Calculated properties

* hexagonal TbZnSn in P63/mmc: r2SCAN meta-GGA V/N 23.1 Å3/atom